[LDA] NiCo2Se4 in C2/m: calculated E_gap = 0.00 eV
[HISS+SOC] AlBCu₂Se₄ in No. 82, (100) surface plane, film 8.1 angstroms in thickness (remark: doubtful: the cells may differ in a second way, such as a distortion that only some of them made, so their differences needn't come from the stated change): calculated E_gap = 2.50 eV